Ca$_3$LaAu$_4$ [Im$\bar{3}$m], neutral native Ca interstitial, 32 atoms per supercell | r²SCAN | N(E) within ~0.4 eV of E$_F$: 0.628 states/eV per atom
CaCoGa$_6$ [P4/mmm], neutral vacant Ga site (9-fold site), 32-atom cell, chemical potentials of the pure elements | SevenNet-l3i5 (machine-learned potential) | formation energy E$_f$: 1.03 eV
ordered GeS$_{0.25}$Se$_{0.75}$ [Pc], neutral Se-on-S antisite, 32-atom cell, chemical potentials of the pure elements | PET-OMat-S (machine-learned potential) (remark: doubtful: it includes the strain energy of another functional's geometry) | formation energy E$_f$: 0.09 eV
ordered GaTe$_{0.5}$S$_{0.5}$ [C2/m], free-standing 2D crystal, layer count 1 | PET-OMAD-S+D3(BJ) (machine-learned potential) | heat of formation: -0.37 eV/atom